First-principles data

| Compound | Space group | Theory | Remark | Result |
|---|---|---|---|---|
| SrAuPtSi2 | I-4m2 | HSE12s+SOC | - | near-Fermi-level density of states (DOS, window half-width ≈ 0.2 eV) 0.368 states/eV per atom |
| Li2B | R-3m | r²SCAN | - | near-Fermi-level density of states (DOS, window half-width ≈ 0.2 eV) 0.242 states/eV per atom; Drude plasma energy ħω_p averaged over directions 5.147 eV; ω$_p$ (basal plane) 5.931 eV; intraband plasma frequency ω$_p$ (E ∥ c) 3.023 eV; ⟨ρλ⟩ (orientational average) 14.46 10⁻¹⁶ Ω m²; bulk resistivity × MFP, basal plane 11.14 10⁻¹⁶ Ω m² |
| Hf5C | R-3m | HSE06+D3(BJ) | - | near-Fermi-level density of states (DOS, window half-width ≈ 0.2 eV) 0.696 states/eV per atom |
| Hf$_2$S | P6$_3$/mmc, no. 194 | r²SCAN | doubtful | near-Fermi-level density of states (DOS, window half-width ≈ 0.2 eV) 0.417 states/eV per atom |